DFT (r2SCAN) gives an O atom (bonded to 2 In, 1 Ga and 1 Zn; 2.77 Å from the defect) at interstitial H (charge -1; as H on metal; nearest metals In at 1.7 Å, Zn at 2.5 Å, Ga at 2.7 Å, Ga at 2.7 Å and Ga at 3.6 Å) in a-InGaZnO<sub>4</sub> (cooling rate 3 K/ps) (remark: not checked against measurements; a learned potential made the glass; usually not the lowest form at this charge; includes a lasting rearrangement of the glass; without the cell's charged background, about 0.2 eV higher per unit of positive charge; with the core hole its sign may differ) a ΔE<sub>B</sub>(O 1s, initial state) with respect to the pristine-film O average of 0.06 eV and an O 1s BE shift (initial state only, same atom, defective minus pristine) of 0.23 eV.
rev-vdW-DF2 gives the band of the bend of CH bonded to two C (mixed with the C-C stretch of CH bonded to two C; the highest in wavenumber of 6 such; one mode per cell) at the reacting site after the step O-H* + SiPh(OMe)3 → O-SiPh(OMe)2* + MeOH on amorphous SiO2 with 4.1 OH per nm² (1.5 nm² cell) (remark: such values missed their lab check in r2SCAN+rVV10; one small patch, and a learned potential made the glass; the product may have lower forms) a harmonic vibrational frequency of 1472 cm^-1.